Computed values

crystal	symmetry	theory	result
C6H14N4O6	P21/c	r2SCAN+rVV10	formation energy from the elements -0.61 eV per atom
AlAgSiS₄	I4̄, no. 82	r2SCAN meta-GGA	bulk modulus B 44 GPa
USiSe	I4/mmm, no. 139	r2SCAN meta-GGA	electronic density of states at the Fermi level N(E_F) 0.71 per eV per atom
AlPd₉La₂	Cmmm, no. 65	r2SCAN meta-GGA	nearest-neighbour Pd–Al distance 2.61 Å; minimum Pd–Pd interatomic distance 2.63 Å; nearest-neighbour La–Pd distance 3.05 Å
PaS₂O₈F	P3̄m1, no. 164	r2SCAN meta-GGA	nearest-neighbour S–O distance 1.43 Å; nearest-neighbour Pa–O distance 2.24 Å; nearest-neighbour Pa–F distance 2.33 Å
La2RhZn7	P-4m2	r2SCAN meta-GGA	maximum ρλ over the transport axes 23.2 ×10⁻¹⁶ Ω m²
RuLa₃I₃	P2₁/m, no. 11	r2SCAN+rVV10	L* value 58; redness (a*) 1; b* value -5; C* 6
InMgAg₂Te₄	I4̄, no. 82	r2SCAN+rVV10	elastic stiffness C11 48.1 GPa; elastic stiffness C12 40.9 GPa; elastic stiffness C13 41.1 GPa; elastic stiffness C33 50.8 GPa; elastic stiffness C44 11.1 GPa; elastic stiffness C66 9.9 GPa